Computed values

formula  symmetry  case  functional  result
NbMoS₄  Cm  -  PBE+D3(BJ)  ΔHf -1.09 eV atom⁻¹
MgCdHg3ZnTe6  P1  -  SevenNet-l3i5 (machine-learned potential)  ΔHf -0.38 eV atom⁻¹
HfTi₂Ta₂NbN₆  Pmm2  -  DFT (PBE)  volume 10.6 Å^3/atom
PbCaH4  Pmn21  (100) surface, 7.2 Å film  DFT (PBE)  ionization potential 4.16 eV